When tetragonal BFN (P4/mmm) is calculated with GGA-PBEsol (remark: not the ground state), the total magnetic moment per atom is 0.38 μB/atom. We ran BLYP on spinel cobalt rhodite and found that its total magnetic moment per atom is 0.00 μB/atom. We ran revTPSS on Fe2O3 (R-3c) and found that its total magnetic moment per atom is 0.40 μB/atom. As measured, Fe2O3 (γ (maghemite)) has a saturation moment per atom of 0.478 μB. We ran revPBE on NbWV2O8 (P2/m) (+1% uniaxial strain along [100]) and found that its total magnetic moment per atom is 0.34 μB/atom.